(010) ZrPtGe surface (Pnma), 7.9 Å film by DFT (r2SCAN) → density of electronic states g(E) within roughly 0.2 eV on either side of the Fermi level 0.629 states/eV per atom
Sr2PdZn (R3m), (11-20) surface, 4.4 Å film by hybrid DFT (HSE06) → calculated bandgap energy 0.00 eV